First-principles data

low-density a-InGaZnO4 model with ρ = 4.75 g·cm⁻³, Zn atom (bonded to 4 O at 1.90 to 2.05 Å), non-defective cell, melt-quench realization 7
functional: LAK on r²SCAN geometries
remark: such values missed their lab check; a learned potential made the glass
⁶⁷Zn quadrupole coupling C_Q (eQV_zz/h): 23.4 MHz

monoclinic HfO2 (P21/c), Lu at the Hf position neighboring Si at the Hf position, charge -1, C1 symmetry, local vibrational mode: the 2nd highest of 2, mainly a stretch of O-Si
functional: HSE06 at r²SCAN's lattice
remark: its lab check passed, but had no case like this; may lie within the host's longitudinal optical band
harmonic vibrational frequency: 869 cm⁻¹

amorphous SiO2 with 4.1 OH per 100 Å² of surface, reaction O-H* + HfCp(NMe2)3 → O-Hf(C5H5)(NMe2)2* + HNMe2 (HfCp(NMe2)3 = (cyclopentadienyl)tris(dimethylamido)hafnium) at a full inhibitor layer of acetic acid (bound by AcOH + OH* → C2H3O2* + H2O; 3.4 per nm²), supercell area of 1.45 nm²
functional: rev-vdW-DF2//r²SCAN+rVV10
remark: not checked against measurements; an unconfirmed saddle; one patch of a glass that a learned potential made; the slab has a lower form
ETS relative to the separated reactants: 0.07 eV
barrier height measured from the adsorbed state: 0.77 eV
increase in TS energy caused by the inhibitor, relative to the uninhibited surface, each at its best site: 1.53 eV

adatom of O on free-standing monolayer WS2 (2H) under 2% biaxial compression
functional: DFT-HSE06
remark: not checked against measurements
formation energy of the neutral defect relative to gas-phase O2: -0.15 eV

Ru(0001), with a quarter layer of O in hcp hollows (2×2), reaction Ru(EtCp)2 → C14H17Ru* + H* (by C-H scission, with the H going to the surface's O; Ru(EtCp)2 = bis(ethylcyclopentadienyl)ruthenium), 1.01 nm² cell, gas at 10 Pa
functional: transition-state theory on r²SCAN+rVV10
remark: this method missed its lab check on sticking probabilities; a higher saddle may lie on the way; crowded by its periodic images; the saddle covers only part of the step; with estimated vibrations
log10 of the pre-exponential factor for the reaction from the adsorbed state in s⁻¹ at 250 °C: 13.1
log10[k(250 °C)/s⁻¹] for the adsorbed precursor state reacting: 7.6